Computed values

amorphous In-Ga-Zn oxide (In:Ga:Zn = 5:1:6), O atom (bonded to 2 In and 1 Ga; 1.58 Å from the defect) at interstitial H (charge +1; as a hydroxyl; nearest metals Zn at 2.4 Å, Zn at 2.4 Å, In at 2.6 Å, Ga at 2.7 Å and In at 2.9 Å)
functional: r2SCAN meta-GGA
remark: such values missed their lab check; a learned potential made the glass
¹⁷O quadrupole coupling constant (C_Q): 3.00 MHz
EFG tensor asymmetry: 0.64

ordinary Si–Si bond with additional Cl in the vicinity of the interface of SiO$_2$ with (001) silicon (model 3), 1.6 Å deep in Si, measured from interface 1
functional: TASK
remark: one site in one model; the passivant doesn't stay bonded at the defect; the defect moves or rebonds away from this site; its depth differs with its charge; the same calculation in HSE06 missed its lab check
defect level (0/-1) above E$_V$ of silicon: 0.63 eV